Within PET-OMAD-S (machine-learned potential), TaNbRu₂Cu₄ [Pmm2, No. 25] (+2% uniaxial strain along [001]) is found to have a cell volume per atom of 13.5 A^3/atom. Within PBEsol+DMFT, Co₈Fe₄AlSi₃ [Pm3̄m, No. 221] (+1.5% biaxial strain in the (001) plane) is found to have a calculated bandgap of 0.00 eV. Within HSEsol, Ge3SSe2Te3 [P3m1] is found to have a density of states within about 0.2 eV of the Fermi energy of 0.463 states/eV per atom. Ti₅Fe [Cmmm, No. 65] was studied in DFT (PBEsol), where its Hill-averaged shear modulus GH equals 56.64 GPa, its E_Hill equals 149.1 GPa, its isotropic Poisson ratio (VRH) equals 0.316, its longitudinal wave speed cL in a polycrystal equals 6.260 km s⁻¹, its transverse wave speed cT in a polycrystalline solid equals 3.245 km s⁻¹ and its elastic Debye temperature θD equals 436.6 K. CuGa₄MnSe₈ [R3m, No. 160] (on the lattice of CuIn4MnSe8) was studied in DFT (PBEsol), where its density of states within about 0.4 eV of the Fermi energy equals 0.265 states/eV per atom, its near-EF spin polarization equals 24.91 % and its maximum local spin moment equals 3.731 μB. Within HSEsol+SOC, CoGe2 [P42/mnm] (+2% biaxial strain in the (001) plane) is found to have a density of states within about 0.2 eV of the Fermi energy of 0.315 states/eV per atom, an E_strain of 7.664 meV/atom and an average of the two in-plane principal stresses (tension taken as positive) of 4.078 GPa. Within SCAN, NbCr₃Al₂C₂ [P3m1, No. 156] is found to have a calculated bandgap of 0.00 eV. SrSbS4 [P-1] (+3% biaxial strain in the (001) plane, other dimensions held) was studied in DFT (LDA), where its direction-averaged hole mass mh (harmonic mean) equals 1.424 mₑ. Zr4WMn5 [P4/mmm] (on the lattice of Ti4WMn5) was studied in DFT (r2SCAN), where its B0 equals 287 GPa. V₂MoFe [Fm3̄m, No. 225] was studied in DFT (r2SCAN), where its B0 equals 243 GPa. Within rev-vdW-DF2, Te₂Se [R3m, No. 160] is found to have a cell volume per atom of 30.6 A^3/atom. Within DFT (LDA), BaHfSb2O8 [C2/m] (+1.5% biaxial strain in the (001) plane) (remark: doubtful) is found to have a direction-averaged hole mass mh (harmonic mean) of 3.590 mₑ. Within DFT (LDA), Sr₂ScO₃F [P4/nmm, No. 129] (remark: doubtful: it includes the strain energy of another functional's geometry) is found to have an E_form of -3.64 eV per atom. Fe₂Co₉Pd [P3m1, No. 156] (+2% uniaxial strain along [0001], other dimensions held) was studied in DFT (PBEsol), where its density of states within about 0.4 eV of the Fermi energy equals 1.053 states/eV per atom, its near-EF spin polarization equals -49.61 %, its maximum local spin moment equals 2.590 μB and its uniaxial stress σ (positive in tension) equals 7.010 GPa. ordered Mo₀.₇₅W₀.₂₅O₃ [Cm, No. 8] (+1% biaxial strain in the (001) plane) was studied in r²SCAN+rVV10, where its lattice parameter a equals 7.809 Å, its unit-cell parameter b equals 7.480 Å, its c equals 7.127 Å, its volumetric mass density equals 5.574 g cm⁻³, its mean distance to the closest neighbouring atom equals 1.770 Å and its minimum first-shell coordination distance d_min of Mo equals 1.672 Å. Nb6V [R-3] (-0.75% biaxial strain in the (0001) plane) was studied in MACE-MPA-0 (machine-learned potential), where its cell volume per atom equals 17.6 A^3/atom. PdCu2Si [Amm2] was studied in PET-OMat-S (machine-learned potential), where its cell volume per atom equals 13.0 A^3/atom. Within DFT (r2SCAN), CrSe (chromium monoselenide) [Cmcm, No. 63] is found to have a volumetric mass density of 5.642 g cm⁻³, a mean distance to the closest neighbouring atom of 2.679 Å, a lattice parameter a of 3.783 Å, a unit-cell parameter b of 6.544 Å, a c of 6.227 Å and a ⟨dNN⟩ (Cr site, 8-fold coordination) of 2.789 Å. As measured, CrSe (P63/mmc) has a density of 6.1 g/cm³. Within DFT (PBEsol), Mg3Cd3Se2Te4 [P3m1] is found to have a lattice parameter a of 4.473 Å, a c of 21.75 Å, a volumetric mass density of 4.753 g cm⁻³ and a mean distance to the closest neighbouring atom of 2.700 Å. TiMo₂SiN₂ [P4mm, No. 99] was studied in BEEF-vdW, where its density of states within about 0.2 eV of the Fermi energy equals 0.917 states/eV per atom. CeFeSi [P4/nmm, No. 129] was studied in DFT (PBEsol), where its lattice parameter a equals 3.992 Å, its c equals 6.568 Å, its volumetric mass density equals 7.107 g cm⁻³, its mean distance to the closest neighbouring atom equals 2.500 Å, its minimum first-shell coordination distance d_min of Fe equals 2.317 Å and its maximum first-shell Fe–neighbour separation r_max equals 2.317 Å. Experiment gives it a = 4.062, c = 6.752 Å (tetragonal, X-ray diffraction). Within SCAN, Na2TaVS4 [P-62m] (remark: doubtful: it includes the strain energy of another functional's geometry) is found to have an E_form of -1.30 eV per atom. Within DFT (PBEsol), Y₂NiPtGa₄Al₈ [I4/mmm, No. 139] is found to have a cell volume per atom of 17.5 A^3/atom. Within DFT (PBEsol), CuCo₃ [P6̄m2, No. 187] is found to have a mean Fermi speed of 2.760 10⁵ m/s, a near-EF spin polarization of -65.36 % and a maximum local spin moment of 1.564 μB. IrRhGe₄ [P4/mmm, No. 123] was studied in DFT (r2SCAN), where its density of states within about 0.2 eV of the Fermi energy equals 0.377 states/eV per atom. Y₂PdSi [P2₁/m, No. 11] was studied in MACE-MPA-0 (machine-learned potential), where its B0 equals 76 GPa. SrAuBi [R3m, No. 160] was studied in DFT (PBEsol), where its E_form equals -0.70 eV per atom. Within DFT (PBEsol), LiBaSbICl₅ [P1, No. 1] is found to have an E_form of -1.59 eV per atom. Within hybrid DFT (HSE06), Ag₅Li₃ [P4/mmm, No. 123] (+0.5% biaxial strain in the (110) plane) is found to have a calculated bandgap of 0.00 eV. Within DFT (PBEsol), AgAuSrO₂ [C2/c, No. 15] is found to have a lowest optical phonon frequency at Γ (imaginary shown as negative) of 43.57 cm^-1, an average electronic part of the relative permittivity of 6.591 and a static refractive index n(0) averaged over directions of 2.567. Within DFT (PBEsol), MnPt₄Ni₅ [P4/m, No. 83] is found to have a lattice parameter a of 5.902 Å, a c of 3.605 Å, a volumetric mass density of 14.92 g cm⁻³ and a mean distance to the closest neighbouring atom of 2.570 Å. Within MVS, Na₃TaSeTe₃ [R3m, No. 160] is found to have an electron band mass of 1.04 mₑ.